{"compound": "InSnSb", "space_group": "P3m1", "method": "DFT-LDA", "density of states N(E) averaged over approximately EF ± 0.2 eV [states/eV per atom]": 0.399, "average vF [10⁵ m/s]": 8.868}
{"compound": "NbPt3", "space_group": "P6_3/mmc", "system": "on the lattice of NbIr3", "method": "DFT-LDA", "density of states N(E) averaged over approximately EF ± 0.2 eV [states/eV per atom]": 0.652}
{"compound": "Cs2NaCdF6", "space_group": "Fm-3m", "method": "DFT-LDA", "remark": "doubtful: the average over energy may be far from the value at the Fermi level itself, and can even change the other way", "density of states N(E) averaged over approximately EF ± 0.2 eV [states/eV per atom]": 0.847}
{"compound": "SrCaAu2Zn2", "space_group": "P-3m1", "method": "r2SCAN+D3(BJ)-ATM+SOC", "density of states N(E) averaged over approximately EF ± 0.2 eV [states/eV per atom]": 0.537}
{"compound": "WMoCrC3", "space_group": "P-6", "method": "BLYP", "density of states N(E) averaged over approximately EF ± 0.2 eV [states/eV per atom]": 0.241}
{"compound": "Zn4Si", "space_group": "Im-3m", "system": "on the lattice of Au4Si", "method": "AM05", "density of states N(E) averaged over approximately EF ± 0.2 eV [states/eV per atom]": 0.288}
{"compound": "L21 MnCo2Ge", "system": "+1.6% uniaxial strain along [111], other dimensions held", "method": "HSE", "density of states N(E) averaged over approximately EF ± 0.2 eV [states/eV per atom]": 0.522, "spin polarization P close to the Fermi level [%]": -38.39, "maximum local spin moment [Bohr magnetons]": 3.697, "energy relative to the unstrained structure [meV atom⁻¹]": 2.005, "uniaxial stress (tension positive) [GPa]": 2.984, "experiment": "unstrained MnCo2Ge (Fm-3m): ordered moment = 3.61 μB (for Mn, spin moment, neutron scattering)"}
{"compound": "Ti2W2CN3", "space_group": "Pmm2", "method": "GGA-PBEsol", "remark": "doubtful: the average over energy may be far from the value at the Fermi level itself, and can even change the other way", "density of states N(E) averaged over approximately EF ± 0.2 eV [states/eV per atom]": 0.321}